First-principles data

r²SCAN+D3(BJ) predicts that Sn3S2Se4 in Cm has a hole eff. mass (directional harmonic avg.) of 0.476 m_e. r²SCAN+D3(BJ) predicts that MgGeO$_3$ in Pmma, #51 has a hole eff. mass (directional harmonic avg.) of 2.697 m_e.